First-principles data

crystal  space group  theory  bulk modulus [GPa]
Zr3Al3C  Fd-3m  r²SCAN  135
BiSc3Te2  Immm  r2SCAN+rVV10  68